Calculated properties

| Crystal | Symmetry | Functional | Result |
|---|---|---|---|
| Sr4RhAg3 | Pmm2 | DFT-r2SCAN | spectral reflectance R(λ) at 450 nm 51 %; spectral reflectance R(λ) at 550 nm 57 %; spectral reflectance R(λ) at 633 nm 55 %; spectral reflectance R(λ) at 650 nm 54 % |
| Ce(AsO₄)F | Pnma | r²SCAN shifted to the HSE06 gap | n (E ∥ a, λ = 589 nm) 1.98; RI at 589 nm (along b) 2.02; refractive index along the c axis at 589 nm 2.11 |
| Ga3AlN4 | P-43m | r²SCAN shifted to the HSE06 gap | refractive index extrapolated to infinite wavelength 2.17; optical dielectric constant 4.72; real part of the complex refractive index at 589 nm 2.23; νd 27; direct absorption edge (α = 1 μm⁻¹) 3.64 eV; calculated onset–gap separation (E_onset − E_gap) 0.01 eV |
| ScTi₂Mo | P4/mmm | DFT-r2SCAN | L* (CIELAB colour) 78; CIELAB a* (+ red, − green) -2; b* coordinate in CIELAB colour space 1; chroma in the CIE L*a*b* colour space 2 |
| K₂CeMgSe₄ | P2/m | r²SCAN+rVV10 | DOS effective mass md* of the conduction band 36 m₀; effective density of states in the conduction band at 300 K 5.4e+21 per cm³; gap to the next-higher conduction band 0.00 eV; mh 2.3 m₀; hole DOS effective mass 3.6 m₀; hole effective density of states (Nv) at 300 K 1.7e+20 per cm³ |
| Ti₈Pd₃Ag | P4/mmm | DFT-r2SCAN | energy width ΔE of the hyperbolic window 0.00 eV; mean imaginary part of the interband dielectric function from 800 to 2500 nm 37 |
| Au3Ga2Al | Pmmn | DFT-r2SCAN | average Bader volume per Au atom 23.3 Å3; average Bader volume per Ga atom 13.5 Å3; average Bader volume per Al atom 7.1 Å3 |
| ZrPd₅Zn | P4/mmm | DFT-r2SCAN | imaginary part of the interband dielectric function at 0.5 eV 27; imaginary part of the interband dielectric function at 0.75 eV 20; imaginary part of the interband dielectric function at 1 eV 13; imaginary part of the interband dielectric function at 1.25 eV 11; imaginary part of the interband dielectric function at 1.5 eV 10; imaginary part of the interband dielectric function at 2 eV 19 |
| Ba₂Gd₂Si₄O₁₃ | C2/c | DFT-r2SCAN | energy above the convex hull 0.0 meV per atom; cohesive energy of the solid 6.60 eV atom⁻¹; density ρ 5.25 g/cm^3 |
| Cu₃(PO₄)₂ | P2₁/c | r²SCAN+U | energy above the convex hull 37 meV per atom; density ρ 4.62 g/cm^3 |
| MnFeSn₄ | I4/mcm | DFT-r2SCAN | magnetic moment 0.00 μ_B/atom |
| Ti3MoPt | Cmcm | DFT-r2SCAN | imaginary part of the interband dielectric function at 0.5 eV 53; imaginary part of the interband dielectric function at 0.75 eV 57; imaginary part of the interband dielectric function at 1 eV 47; imaginary part of the interband dielectric function at 1.25 eV 43; imaginary part of the interband dielectric function at 1.5 eV 44; imaginary part of the interband dielectric function at 2 eV 37 |
| BaPdGaSn | R3m | DFT-r2SCAN | volume per atom 26.9 Å^3/atom |
| Na₂Mn₃Cl₈ | C2/m | DFT-HSE06 | calculated E_gap 5.14 eV |
| Tl₂SbI₅ | C2/m | r²SCAN+rVV10 | nearest-neighbour Sb–I distance 3.00 Å; nearest-neighbour Tl–I distance 3.44 Å |
| BaSrPtGa | R3m | r²SCAN+rVV10 | plasma energy ħω_p 3.33 eV; Fermi-surface rms average of vF 3.82 ×10⁵ m/s; ρ0λ product 18.5 ×10⁻¹⁶ Ω m²; minimum plasma energy ħω_p 2.38 eV; maximum plasma frequency 3.71 eV; ρλ product along the best axis 15.5 ×10⁻¹⁶ Ω m² |